DFT results

Formula, Symmetry, Theory, Wavenumber of the lowest-lying optical phonon at the Brillouin zone centre (negative if imaginary) [cm⁻¹]
RuSn2, P42/mnm, PBE, 43.15
HgZnSe₂, "P3m1, #156", PET-MAD-S 1.6 (machine-learned potential), 32.57
Sn₂PbSeTe₂, "P3m1, #156", PBE, -38.16
Mo₃Ag, "Pm-3n, #223", LDA, 106.8